Calculated properties

With r2SCAN, we obtain for a substitutional scandium impurity at the yttrium site (Sc_Y) in cubic Y2O3 (#206) (Y site, CN = 6 (O), d_avg = 2.28 Å, M = 0 μB (q = 0), 1 μB (q = -1)) a mass-weighted displacement ΔQ between charge states 0 and -1 of 2.78 amu^½ Å and a maximum atomic displacement between charge states 0 and -1 of 0.13 Å.

Calculations on Si-Si cleavage by F⁻(aq) in SiGe modeled as the Si(OH)3-Si(GeH3)3 cluster (associative attack at 1 molar etchant, with 3 more water molecules included explicitly) with LC-ωPBE-D3(BJ)/SMD//B3LYP-D4 (remark: this method missed its lab check) yield a Δ‡G at 25 °C (greatest increase from the reactants or any preceding local minimum) of 56.1 kJ mol⁻¹ and a common logarithm of the transition-state theory (TST) rate per bond per second in 1 molar etchant at 25 °C of 3.0.

With harmonic transition-state theory on RPBE//rev-vdW-DF2, we obtain for the reaction Ru(Me-amd)2(CO)2* → Ru(Me-amd)2(CO)* + CO* on Ru(0001) precovered with 13.2 Al per nm² (1.59 nm² cell, Me-amd: N,N'-dimethylacetamidinate) (remark: the surface itself rearranges; the search may have missed a lower arrangement of the layer; may be too fast, as any rise to the separated fragments isn't counted; the reactant is unbound in this method, so this means little) a log10 of the rate constant of the forward reaction in s⁻¹ at 200 °C of -18.3, a log10 of the rate constant of the forward reaction in s⁻¹ at 300 °C of -13.5 and a log10 of the rate constant of the forward reaction in s⁻¹ at 400 °C of -10.1.

With r2SCAN-D4/SMD//B3LYP-D4, we obtain for the aqueous cleavage of the Sn-O bond of Sn(OH)3-OGa(OH)2(H2O) (a cluster model of an oxide of In, Ga, Zn or Sn, such as IGZO or ITO) by H2O2 (keeping its O-O bond) (3 further explicit waters, etchant at 1 mol/L, a path on which the metal first binds the new group) (remark: this method missed its lab check; the metal has fewer neighbors than in many solids, so may react far more easily than its film; the metal may hold too few waters; ωB97M-V's barriers on metals are below measured ones; forms with a further bridge, which can be much lower, were left out) a common logarithm of the transition-state theory (TST) rate per bond per second in 1 molar etchant at 25 °C of 4.7.

With PBEsol on rescaled r2SCAN geometries (VASP), we obtain for C on Ga's site at the coherent twin boundary on (111) in GaP (F-43m) (a rotation twin, charge +1, relative to its site in the bulk on the polar fault's lower-energy side) (remark: not checked against measurements; uncertain by about 0.005 eV from the potential step across the fault) a relative defect energy ΔE at a hexagonal (h) site 1.2 Å from the fault mid-plane towards the anion-polar face of 0.037 eV and a relative energy of the site with local cubic stacking 2.0 Å from the fault midplane on the cation-face side of -0.035 eV.

With r2SCAN, we obtain for an O atom (bonded to 1 In and 2 Ga; 3.12 Å from the defect) at interstitial H (charge +1; as a hydroxyl; nearest metals Ga at 2.3 Å, Ga at 2.5 Å, In at 2.5 Å, Ga at 2.6 Å and Ga at 3.0 Å) in amorphous In-Ga oxide (In:Ga = 1:5) (remark: not checked against measurements; a learned potential made the glass; without the cell's charged background, about 0.2 eV higher per unit of positive charge; with the core hole its sign may differ) an O 1s binding energy shift in the initial-state approximation, relative to the O mean in the pristine film of -0.42 eV and an initial-state oxygen 1s core-electron binding energy minus that of the same atom without the defect of -0.14 eV.

Calculations on the cleavage of the Si–Cl bond in Si(SiH3)3–Cl (a cluster model of halogen-etched silicon) by H3PO4 in aqueous solution (associative attack at 1 molar etchant, with 3 more water molecules included explicitly) with LC-ωPBE-D3(BJ)/SMD//B3LYP-D4 (remark: this method missed its lab check; the change with temperature is unreliable; rough, as its top isn't a saddle) yield a common logarithm of the transition-state theory (TST) rate per bond per second in 1 molar etchant at 80 °C of 3.2 and a common logarithm of the transition-state theory (TST) rate per bond per second in 1 molar etchant at 160 °C of 3.0.

Calculations on tetragonal SrTiO3(001) with a SrO top layer, originally bare, after O-to-Br substitution of 5.0 O per nm² at 2 Br per replaced O (lateral cell area of 1.21 nm²) with r2SCAN+rVV10 (remark: a rebuilt layer, which a real surface needn't reach; from a provisional projection) yield a mean ICOHP in the starting surface of the strontium–oxygen back bonds that remain intact, surface Sr subsequently bonded to 4 added Br of -0.60 eV and a bond-averaged ICOHP for intact back bonds from surface Sr with 4 added Br to neighboring O, after modification of -0.66 eV.